LaNa2SbTe2S2 [P2/m] | r²SCAN (remark: doubtful: the cell and its end members may not have kept one structure) | formation energy referenced to the P2/m phases of Na2LaSbTe4 and Na2LaSbS4 23.92 meV per atom